First-principles data

[PET-OMat-S (machine-learned potential)] Nb2S3Te [No. 31], free-standing 2D crystal, 1 ML (remark: doubtful: it includes the strain energy of another functional's geometry): formation energy = -0.9 eV/atom
[DFT (LDA)] InGaSeTe [No. 8], free-standing 2D crystal, 1 ML: formation energy = -0.2 eV/atom
[optB88-vdW] TaNbMo2As8 [No. 1] (remark: doubtful: it includes the strain energy of another functional's geometry): formation energy = -0.3 eV/atom
[revPBE] CdZn2S2Se [No. 44] (remark: doubtful: it includes the strain energy of another functional's geometry): formation energy = -0.7 eV/atom